Calculated properties

| formula | symmetry | system | functional | remark | result |
|---|---|---|---|---|---|
| CsCl-type LiAg (110) | Pm-3m | slab thickness = 6.7 Å | DFT-PBEsol | - | electronic density of states near the Fermi level (within about 0.2 eV) 0.296 states/eV per atom |
| In4Ga2Se5S | - | neutral Ga_In center (site 2 of 4) in a sheet, 36 atoms per supercell | DFT-PBEsol | doubtful | valence band maximum below the vacuum level 5.97 eV |
| tetragonal Pt2NiCu9 | P4/mmm | - | MACE-MPA-0 (machine-learned potential) | - | C44 91.32 GPa; Poisson's ratio ν_H in the Hill approximation 0.331 |
| monoclinic Sc3Al2N5 (100) | C2/m | slab thickness = 17.6 Å | DFT-PBEsol | - | surface energy γ 3.09 J/m^2 |